At the r2SCAN+rVV10 level, MoO2Cl2 adsorbed on a full inhibitor layer of butylphosphonic acid (bound by BuPO3H2 → PC4H10O3* + H*; 3.8 per nm²), less one molecule per cell, on bare C54-phase TiSi2(001) (lateral cell area: 1.57 nm²) (remark: the slab has a lower form) shows a shortest chlorine–hydrogen distance, from the molecule to an inhibitor of 2.11 angstrom, a nearest-neighbor distance from the molecule's Cl to surface Ti of 2.47 angstrom, a shortest molybdenum–oxygen distance, from the molecule to an inhibitor of 1.98 angstrom, a vertical position of the precursor's Mo atom relative to the topmost non-hydrogen atom of the unperturbed layer, positive above of -4.8 angstrom and a total Bader charge of the adsorbed molecule of -0.44 e.
At the r2SCAN+rVV10 level, MoCl5 adsorbed on a full inhibitor layer of phenylphosphonic acid (bound by PhPO3H2 → PC6H6O3* + ½ H2; 2.0 per nm²) on bare tungsten(110) (lateral cell area: 1.48 nm²) (remark: the adsorbed precursor is ionized, so this holds only at about one per cell) shows a shortest chlorine–hydrogen distance, from the molecule to an inhibitor of 2.06 angstrom, a vertical position of the precursor's Mo atom relative to the topmost non-hydrogen atom of the unperturbed layer, positive above of 1.6 angstrom and a total Bader charge of the adsorbed molecule of -0.79 e.
According to r2SCAN+rVV10, MoCl5 adsorbed on a full inhibitor layer of butylphosphonic acid (bound by BuPO3H2 → PC4H10O3* + ½ H2; 5.2 per nm²), less one molecule per cell, on bare c-TaN(100) (distorted) (lateral cell area: 1.54 nm²) (remark: the adsorbed precursor is ionized, so this holds only at about one per cell; the ideal slab's distortion is peculiar to this cell; the reference layer relaxed to a lower form) has a shortest chlorine–hydrogen distance, from the molecule to an inhibitor of 2.67 angstrom, a vertical position of the precursor's Mo atom relative to the topmost non-hydrogen atom of the unperturbed layer, positive above of -0.1 angstrom and a total Bader charge of the adsorbed molecule of -0.88 e.
At the r2SCAN+rVV10 level, HfCl4 adsorbed on a full inhibitor layer of butylphosphonic acid (bound by BuPO3H2 + OH* → PC4H10O3* + H2O; 1.4 per nm²), less one molecule per cell, on amorphous WO3 with 4.1 OH per nm² (a model of tungsten's native oxide) (1.46 nm² cell) (remark: one patch of a glass that a learned potential made) shows a shortest chlorine–hydrogen distance, from the molecule to an inhibitor of 2.40 angstrom, a shortest hafnium–oxygen distance, from the molecule to an inhibitor of 2.44 angstrom, a nearest-neighbor distance from the molecule's Hf to surface O of 2.18 angstrom, a vertical position of the precursor's Hf atom relative to the topmost non-hydrogen atom of the unperturbed layer, positive above of -0.3 angstrom and a total Bader charge of the adsorbed molecule of -0.04 e.
According to r2SCAN+rVV10, MoCl5 adsorbed on a full inhibitor layer of (dimethylamino)trimethylsilane (bound by SiMe3(NMe2) + H* → SiC3H9* + C2H7N; 3.4 per nm²) on Si(100)(2×1) saturated with one OH/H pair per dimer (all OH on one side of the row) (lateral cell area: 1.18 nm²) has a shortest chlorine–hydrogen distance, from the molecule to an inhibitor of 2.83 angstrom and a vertical position of the precursor's Mo atom relative to the topmost non-hydrogen atom of the unperturbed layer, positive above of 2.9 angstrom.